Calculated properties

a-SiO2 with 4.1 surface OH sites per nm², gain peak (mostly the antisymmetric C-H stretch of CH3 bonded to O) in the infrared difference spectrum (after less before, reacting groups only, field normal to the surface, 20 cm-1 line width) of the step O-H* + SiMe3(OMe) → O-SiMe2(OMe)* + CH4, 1.5 nm² cell by r2SCAN+rVV10 (remark: not checked against measurements; one small patch, and a learned potential made the glass; the product may have lower forms) → increase in infrared intensity per cell (equivalent single line of the same height) 8.8 km/mol